DFT results

hydroxylated monoclinic HfO2(-111) surface (2.3 terminal OH/nm², 2.3 bridging OH/nm²), surface Hf atom (bonded to 5 O, and to O of the adsorbate; 1.5 Å below the adsorbate-free surface's top heavy atom) beside intact adsorbed HCHO, surface coverage 0.76 nm⁻² by r²SCAN ΔSCF on r²SCAN+rVV10 geometries (remark: its lab check passed, but had no case like this; its calibration, in a metal, may not carry over; a bond of the surface opens; less sure for a transition metal in a compound) -> Hf 4f7/2 binding energy (referenced to the vacuum level of the adsorbate-free surface, calibrated to one measured line) 21.22 eV
bare Ta(110), Hf atom (bonded to 3 N, H and C, and to Ta of the surface) of intact adsorbed HfCp(NMe2)3, coverage 0.81 per nm² by PBEsol ΔSCF on r²SCAN+rVV10 geometries (remark: its lab check passed, but had no case like this; partly dissociated, with a bond stretched by over 18%; its calibration, in a metal, may not carry over; less sure for a transition metal in a compound) -> binding energy of the Hf 4f7/2 photoemission line (zero at the Fermi level, calibrated using one measured line) 15.00 eV